At the optB86b-vdW on r2SCAN geometries level, interstitial Ag in MoSi2 (I4/mmm) (remark: not checked against measurements; may not be converged with the cell's size) shows a solution energy (against bulk Ag) of 6.20 eV.

According to r2SCAN meta-GGA, vacancy-mediated nitrogen diffusion on the oxygen sublattice in o-HfO$_{2}$ (Pca2$_{1}$, #29) (path: the lowest for long-range travel along one line, charge -1) (remark: a change of spin could lower the barrier; not checked against measurements) has a migration barrier of 2.71 eV.

According to HSE06 on r2SCAN+rVV10 geometries, B3-type AlN with In at 8.33% cation-site occupancy (relaxed lattice parameters and positions (zero stress), one Al$_{44}$In$_{4}$N$_{48}$ SQS, no configurational averaging) (remark: not checked against measurements) has an energy relative to the wurtzite phase of 30.9 meV per formula unit.

At the r2SCAN meta-GGA level, an As dangling bond (backed by two Ga and one As) near the interface of Al2O3 on As-terminated GaAs(001) (1.6 Å into the GaAs from interface 2, the lower As-terminated (001) face of GaAs against Al2O3, total charge 0, reaction: As-H → bare As + H in a nearby bond) (remark: one path at one site in one model; a route with other bond changes is lower; the bonds that change differ from those named; only H's modes are counted; not checked against measurements) shows a zero-point correction to the forward barrier (with hydrogen) of -0.090 eV, a zero-point correction to the forward barrier (with deuterium) of -0.064 eV, a zero-point correction to the reverse barrier (with hydrogen) of -0.099 eV, a zero-point correction to the reverse barrier (with deuterium) of -0.070 eV, a zero-point correction to the reaction energy (with hydrogen) of 0.009 eV and a zero-point correction to the reaction energy (with deuterium) of 0.006 eV.

According to transition-state theory on optB88-vdW//r2SCAN+rVV10, the reaction N-H* + Hf(NMe2)4 → N-Hf(NMe2)3* + HNMe2 (Hf(NMe2)4 = tetrakis(dimethylamido)hafnium) at a full inhibitor layer of trichloro(propyl)silane (bound by Si(nPr)Cl3 + H* → SiC3H7Cl2* + HCl; 2.6 per nm²) on amorphous Si$_{3}$N$_{4}$ surface with 4.3 NH$_{2}$ nm⁻² and 4.3 NH nm⁻² (10 Pa gas pressure, 1.16 nm² cell) (remark: not checked against measurements; an unconfirmed saddle; its edge-sharing tetrahedra may be unusually reactive; one patch of a glass that a learned potential made; the separated products may be too high; the slab has a lower form; with estimated vibrations) has a log10 of the net rate per site in s⁻¹, ignoring competing reactions (150 °C) of -24.4, a log10 of the net rate per site in s⁻¹, ignoring competing reactions (250 °C) of -21.0 and a log10 of the net rate per site in s⁻¹, ignoring competing reactions (350 °C) of -18.7.

At the ωB97M(2)//PBE0-D3(BJ) level, the gas-phase reaction Rh(C5Me5)(CO)2 + NH3 → Rh(NH2)(CO)2 + C5Me5H (remark: not checked against measurements) shows a reaction enthalpy at 298 K of 214.9 kJ/mol.

At the transition-state theory on r2SCAN+rVV10 level, one Ne atom in sp²-hybridized amorphous BN (passing through a ring of 9 B and 9 N at one periodic cell's bottleneck, centred 2.17 Å from the nearest atom of the undisturbed structure, closest contact 2.36 Å between Ne of the gas and N of the glass) (remark: not checked against measurements; the glass is a bond-switching model; uncertain by an order of magnitude or more; a real film may be far more permeable) shows a log10 of the permeability in mol/(m s Pa) (that cell's, dilute gas, 25 °C) of -22.1, a log10 of the permeability in mol/(m s Pa) (that cell's, dilute gas, 200 °C) of -19.0 and a log10 of the permeability in mol/(m s Pa) (that cell's, dilute gas, 400 °C) of -17.4.

According to RPBE on rescaled r2SCAN geometries, a freestanding (110) thin film (t = 1.74 nm) of Ag (Fm-3m, #225) (12 ML thick) has a density of states at the Fermi level of 0.302 states/(eV atom).